## monoclinic HfO2, W(Hf)–Si(Hf) pair, total spin moment of 1 μB in the +1 charge state and 2 μB in the 0 charge state, with a metastable structure in the +1 charge state
r²SCAN results
remark: such energies were too low in their lab check
Eem^vert (e⁻ capture, initial q = +1): 1.06 eV
E_abs for electron photoemission to the conduction band from q = 0 (vertical): 2.74 eV

## amorphous mixed oxide of indium, gallium and zinc in the atomic proportions 3:2:1, 11 O atoms (those within 4 Å of the defect) at interstitial H (charge -1; as H on metal; nearest metals In at 1.8 Å, Ga at 1.9 Å, Ga at 2.3 Å, In at 2.6 Å and Ga at 3.7 Å)
r²SCAN results
remark: not checked against measurements; a learned potential made the glass; usually not the lowest form at this charge; includes a lasting rearrangement of the glass; without the cell's charged background, about 0.2 eV higher per unit of positive charge
mean O 1s binding energy shift in the initial-state approximation, relative to the same atoms without the defect: -0.10 eV